Simulation summary

r2SCAN predicts that Li3BP2O8 (C2/c, monoclinic) has an enthalpy of formation of -2.5 eV per atom.

r2SCAN+U predicts that LiCuV2O6 (P-1, triclinic) has an enthalpy of formation of -2.1 eV per atom.

r2SCAN predicts that Mn2Co3 (R-3m, rhombohedral) has an enthalpy of formation of 0.0 eV per atom.

r2SCAN predicts that Fe2GaAl5 (Cmmm) (no spin) has an enthalpy of formation of -0.2 eV per atom.

HSE06 predicts that NiScRhO5 (P21/c, monoclinic) has an enthalpy of formation of -1.7 eV per atom.

r2SCAN predicts that Ti10Cr2Mn5C2 (I4/mmm, tetragonal) has an enthalpy of formation of -0.3 eV per atom.

r2SCAN+rVV10 gives SnSb2Se3S (Pm) an enthalpy of formation of -0.3 eV per atom.

r2SCAN+rVV10 gives In2HfGeTe6 (P21/m) an enthalpy of formation of -0.5 eV per atom.

r2SCAN predicts that GeS2 (Fd-3m) has an enthalpy of formation of -0.2 eV per atom. In experiments on GeS2 (phase not stated), the formation enthalpy is -125.4 kJ/mol (298 K).

r2SCAN+rVV10 predicts that Ge3As4 (P4/nmm, tetragonal) has an enthalpy of formation of 0.1 eV per atom.

r2SCAN+rVV10 predicts that Hf2PNS (P21/m, monoclinic) has an enthalpy of formation of -1.6 eV per atom.

r2SCAN gives CaMo3P (R3m, rhombohedral) an enthalpy of formation of -0.3 eV per atom.

r2SCAN predicts that Hf2N (dihafnium nitride) (Pnnm, orthorhombic) has an enthalpy of formation of -1.4 eV per atom.

r2SCAN gives YInN2 (Cmcm, orthorhombic) an enthalpy of formation of -0.9 eV per atom.

r2SCAN predicts that Ba4CaGe (P4/nmm, tetragonal) has an enthalpy of formation of -0.3 eV per atom.

r2SCAN gives FeCo4Al (C2/m, monoclinic) an enthalpy of formation of -0.2 eV per atom.

r2SCAN+U+rVV10 gives Cu3PdO3 (P4122, tetragonal) an enthalpy of formation of -0.6 eV per atom.

r2SCAN+rVV10 gives V5Se6 (P-31m) an enthalpy of formation of -1.0 eV per atom.

r2SCAN+rVV10 predicts that Ag2ZnSnS3 (P4/nmm, tetragonal) has an enthalpy of formation of -0.3 eV per atom.

r2SCAN predicts that Ti2Mo3Mn6In (Immm, orthorhombic) has an enthalpy of formation of 0.1 eV per atom.

r2SCAN gives Ga2AlB3 (P-1) (no spin) an enthalpy of formation of 0.1 eV per atom.

r2SCAN gives SrGeO2 (Pnma, orthorhombic) an enthalpy of formation of -2.3 eV per atom.

r2SCAN+rVV10 gives TaNb2Te5 (C2/m) an enthalpy of formation of -0.5 eV per atom.

r2SCAN+U predicts that β-bismuth iron oxide (Pnma, orthorhombic) has an enthalpy of formation of -1.5 eV per atom.

r2SCAN gives Ag5Au3Si2 (Pmma, orthorhombic) an enthalpy of formation of 0.0 eV per atom.

r2SCAN+U gives CeCoInCl6 (Pnn2, orthorhombic) an enthalpy of formation of -1.7 eV per atom.

r2SCAN gives Cd3Be2O5 (P42/mnm) an enthalpy of formation of -1.9 eV per atom.

r2SCAN predicts that PbMg2O4 (Pmma, orthorhombic) has an enthalpy of formation of -2.1 eV per atom.

r2SCAN gives Ca2Pd5Au2Bi (P4/mbm, tetragonal) an enthalpy of formation of -0.6 eV per atom.

r2SCAN predicts that TiNi5Ge (P63/mmc, hexagonal) has an enthalpy of formation of -0.2 eV per atom.

r2SCAN gives Sr4CoN3 (P42/mmc) an enthalpy of formation of -0.7 eV per atom.

r2SCAN+U predicts that YCrO3 (R3c) has an enthalpy of formation of -3.2 eV per atom.